Computed values

Crystal & System & Functional & Remark & Result \\
\hline
AlN (wurtzite), Be content 25% and Ge content 25% of cation sites & zero pressure, one Al$_{24}$Be$_{12}$Ge$_{12}$N$_{48}$ SQS & r2SCAN+rVV10 & - & V per cation 19.72 Å3; c/a ratio 1.616; ū (cell-averaged internal parameter) 0.3784 \\
polar orthorhombic (Pca21) HfO2 with Y on 6.25% of the cation sites and Ta on 6.25% of the cation sites & (001) film at -2% biaxial strain, one quasi-random Hf28Y2Ta2O64 cell & r2SCAN+rVV10 & - & V per cation 32.42 Å3; average polar distortion amplitude per anion, measured from the fluorite positions 0.298 angstrom; average biaxial film stress σ$_f$ (compressive negative) -10.3 GPa \\
antipolar orthorhombic (Pbca) HfO2 with La on 3.12% of the cation sites, Gd on 3.12% of the cation sites and compensating vacancies on 1.56% of the O sites & stress-free, one quasi-random Hf30LaGdO63 cell & r2SCAN+rVV10 & - & V per cation 33.40 Å3 \\
polar orthorhombic (Pca21) Hf0.5Zr0.5O2 with Al on 6.25% of the cation sites and compensating vacancies on 1.56% of the O sites & (111) film at -2% biaxial strain, one quasi-random Hf15Zr15Al2O63 cell, lowest unconstrained path found for polarization reversal in 32 formula units & r2SCAN+rVV10 & the polar phase is strongly distorted & volume per cation at the transition state 32.96 Å3; calculated bandgap energy (at the transition state) 4.3 eV \\
wz-Al$_{0.83}$Sc$_{0.17}$N with a cation-site Y concentration of 16.7% & zero pressure, one Al$_{32}$Sc$_8$Y$_8$N$_{48}$ SQS & r2SCAN+rVV10 & - & V per cation 24.05 Å3; c/a ratio 1.535; ū (cell-averaged internal parameter) 0.3943 \\
wz-AlN with a cation-site Sc concentration of 8.33% & (0001) film, +1% biaxial strain, one Al$_{44}$Sc$_4$N$_{48}$ SQS & r2SCAN+rVV10 & - & V per cation 21.58 Å3; c/a ratio 1.560; ū (cell-averaged internal parameter) 0.3876; average biaxial film stress σ$_f$ (compressive negative) 4.2 GPa \\
Al-doped, O-deficient tetragonal ZrO$_2$ (P42/nmc) with Al on 12.5% of cation sites and compensating vacancies on 3.12% of O sites & zero pressure, one Zr$_{28}$Al$_4$O$_{62}$ SQS & r2SCAN+rVV10 & the tetragonal cell is distorted, and is tetragonal only on average & V per cation 33.03 Å3 \\
layered hexagonal (held flat) AlN with Cr on 4.17% of the cation sites & stress-free, one quasi-random Al46Cr2N48 cell & r2SCAN+rVV10 & - & V per cation 19.46 Å3; c/a ratio 1.251; spin-only net moment per cell, calculation started from ferromagnetic alignment 6 μB \\